Calculated properties

GGA-PBEsol gives Sr3Ti2SnO9 (space group P-3m1) (-3.6% [11-20] uniaxial strain) an energy relative to the unstrained cell of 13.46 meV/atom and a uniaxial stress, positive in tension of -9.801 GPa. GGA-PBEsol gives ScBiO3 (space group Cc) (+1.5% biaxial strain in the (100) plane) an energy relative to the unstrained cell of 3.427 meV/atom and a mean in-plane stress, positive in tension of 2.651 GPa. r²SCAN predicts that ordered In0.25Ga0.25Al0.5N (space group R-3m) (+2% biaxial strain parallel to (0001), zero out-of-plane strain) has an energy relative to the unstrained cell of 14.18 meV/atom and a mean in-plane stress, positive in tension of 11.55 GPa. r²SCAN predicts that ordered InAs0.25Sb0.75 (space group Pmm2) (+2% biaxial strain parallel to (001)) has an energy relative to the unstrained cell of 4.816 meV/atom and a mean in-plane stress, positive in tension of 1.145 GPa.